DFT results

DFT (PBEsol) run on ScTaO4 (space group P-4m2) finished: theoretical VBM–CBM gap = 2.52 eV
GLLB-SC run on CaTiO3 (calcium titanium trioxide) (space group P4mm) finished: theoretical VBM–CBM gap = 4.43 eV; vs measured: CaTiO3 (Pnma): band gap = 3.49 eV